First-principles data

Task: estimate the Boltzmann equation in r²SCAN, with Bi's mass set to 121.8 result for AcBi [#225] (temperature: 300, mass of: Bi, mass: 121.8).
Answer: ratio of maximum to minimum directional lattice thermal conductivity at 300 K from the Boltzmann transport equation with r2SCAN and an altered atomic mass for one element 1.00, mean phonon Γ/ω at 300 K (r2SCAN BTE, atomic mass of one species altered) 0.60 %, off-diagonal share of the phonon thermal conductivity at 300 K from r2SCAN Boltzmann transport with one atomic species assigned a different mass 0.00 %, four-phonon scattering fraction for heat-carrying modes at 300 K from the Boltzmann transport equation with r2SCAN and an altered atomic mass for one element 14.0 % and mean free path Λ$_{50}$ at which the normalized cumulative κ$_{lat}$ reaches 0.5 (r²SCAN BTE, one element's mass modified, T = 300 K) 52.5 nm